Simulation summary

We ran r2SCAN on SrTeSe (space group Cc) and found that its energy of mixing from SrSe2 and SrTe2 in the C2/c structure is 20.24 meV/atom. We ran MACE-MPA-0 (machine-learned potential) on Sr2Te3Se (space group P1) (remark: doubtful) and found that its energy of mixing from SrSe2 and SrTe2 in the C2/c structure is 11.71 meV/atom.